Simulation summary

DFT-PBEsol run on Ba2TeCl2 (No. 164) finished: formation energy = -2.30 eV per atom
DFT (LDA) run on double perovskite Cs2NaInF6 (remark: doubtful: it includes the strain energy of another functional's geometry) finished: formation energy = -2.97 eV per atom
DFT-PBEsol run on Zr2NbC2N (No. 139) finished: formation energy = -1.06 eV per atom
DFT-PBEsol run on Ag2ZnPbO4 (No. 82) finished: formation energy = -0.59 eV per atom
DFT-r2SCAN run on Ti2MoSn (No. 123) finished: formation energy = -0.35 eV per atom
RPA@r2SCAN run on YPd2Ge2 (No. 139) finished: formation energy = -0.83 eV per atom
DFT-r2SCAN run on VPdSi (No. 194) finished: formation energy = -0.44 eV per atom
MACE-MPA-0 (machine-learned potential) run on Cu4SO3 (No. 121) finished: formation energy = -0.52 eV per atom
DFT (LDA) run on SrIr2In2 (No. 139) finished: formation energy = -0.28 eV per atom
DFT-r2SCAN run on Cs2RbRhCl6 (No. 225) finished: formation energy = -1.75 eV per atom
DFT-PBEsol run on MoPtNi2 (No. 139) finished: formation energy = -0.16 eV per atom
DFT-r2SCAN run on Rb4HCl3 (No. 221) finished: formation energy = -1.71 eV per atom
DFT-PBEsol run on CsSnAlF6 (No. 1) finished: formation energy = -2.99 eV per atom
DFT-r2SCAN run on PtAl4Si (No. 123) finished: formation energy = -0.51 eV per atom
vdW-DF-cx run on NiAs-type SnCu finished: formation energy = -0.07 eV per atom
revTPSS run on La2Ag2SbP (No. 187) (remark: doubtful: it includes the strain energy of another functional's geometry) finished: formation energy = -0.76 eV per atom
DFT-PBEsol run on Y3NO3 (No. 166) finished: formation energy = -3.00 eV per atom
DFT (LDA) run on PtNi3Al4 (No. 65) finished: formation energy = -0.77 eV per atom
DFT (LDA) run on ordered Cs0.4Li0.6I (No. 12) (remark: doubtful: it includes the strain energy of another functional's geometry) finished: formation energy = -1.65 eV per atom
DFT-HSE06 run on CuIn2 (R-3m) finished: formation energy = 0.11 eV per atom
MACE-MPA-0 (machine-learned potential) run on BaAgO2 (No. 63) finished: formation energy = -1.44 eV per atom
DFT-PBEsol run on Sc4O2SbTe (P-6m2) finished: formation energy = -1.86 eV per atom
DFT-r2SCAN run on ordered In0.2Ga0.8P (No. 119) finished: formation energy = -0.48 eV per atom
DFT-r2SCAN run on ZrAu (No. 129) finished: formation energy = -0.61 eV per atom
vdW-DF-cx run on ZrTi2Pd3Zn6 (No. 44) (remark: doubtful: it includes the strain energy of another functional's geometry) finished: formation energy = -0.43 eV per atom
DFT-PBEsol run on HgIn2Se2Te2 (No. 5) finished: formation energy = -0.34 eV per atom
DFT-PBEsol run on Si5C (I-4m2) finished: formation energy = 0.23 eV per atom
DFT-HSE06 run on Mg2Cd3S4Se (No. 160) finished: formation energy = -1.08 eV per atom
DFT-r2SCAN run on BeHgMgSe3 (Imm2) finished: formation energy = -0.81 eV per atom
vdW-DF3-opt2 run on CdHg2ZnTe2S2 (No. 38) (remark: doubtful: it includes the strain energy of another functional's geometry) finished: formation energy = -0.33 eV per atom
DFT (LDA) run on Ba2NBr (No. 166) finished: formation energy = -1.79 eV per atom
DFT-PBEsol run on BaSrTe2 (R3m) finished: formation energy = -1.71 eV per atom